crystal, case, functional, remark, Mo 3d5/2 XPS peak position on a Fermi-referenced binding-energy scale calibrated with one measured line [eV], binding energy offset of the molybdenum 3d5/2 photoemission peak from the substrate's own peak [eV], Mo 3d5/2 BE shift from the substrate line (initial-state part only) [eV], core-hole screening contribution to the Mo 3d5/2 BE shift relative to the substrate signal [eV]
O(2×1)/Mo(110) with threefold-hollow adsorption at θ_O = 0.5, "surface Mo atom (bonded to 2 O and 10 Mo, and to O of the adsorbate; 1.1 Å below the adsorbate-free surface's top heavy atom) beside reacted W(CO)6 (split into C5O5W (on Mo and O) and CO (on Mo)), surface concentration Γ = 0.89 nm⁻²", r²SCAN ΔSCF on r²SCAN+rVV10 geometries, "its lab check passed, but had no case like this; other products may be lower", 228.29, 0.40, 0.47, -0.07